Crystal & Space group & System & Functional & Result \\
\hline
BaYAgCuO$_5$ & P4mm & +1% isotropic strain within the (001) plane & SCAN & spin polarisation near the Fermi level -18.57 %; largest spin moment on one atom 0.347 μB \\
CoNiCu$_2$ & P4mm & -1.2% isotropic strain within the (001) plane & DFT (LDA) & strain normal to the (001) plane 1.560 % \\